Computed values

According to DFT (PBEsol), W₄Ge₃Si₅ (Cm) (under biaxial strain of +2.4% in the (010) plane) has a DOS within ~0.4 eV of E_F of 0.209 states/eV per atom, an E_strain of 25.24 meV per atom and a mean in-plane stress (negative in compression) of 11.29 GPa.

According to DFT (r2SCAN), Ni₄Co₃RuGe₄ (P3m1) has a DOS within ~0.4 eV of E_F of 0.650 states/eV per atom, a spin polarization P close to the Fermi level of -22.70 % and a maximum spin magnetic moment on a single atom of 1.292 μ_B.

According to DFT (r2SCAN), ScHf₃Ge₄Sb₄ (P-1) has a DOS within ~0.4 eV of E_F of 0.382 states/eV per atom and an energy difference ΔE with respect to the I4mm ordered configuration of 0.511 meV per atom.

At the hybrid DFT (HSE06) level, HgZn₂Co₃Zr₃ (Amm2) (Pm ordered phase, 50% dissimilar pairs) shows a DOS within ~0.4 eV of E_F of 0.425 states/eV per atom, a spin polarization P close to the Fermi level of 17.67 % and a maximum spin magnetic moment on a single atom of 1.870 μ_B.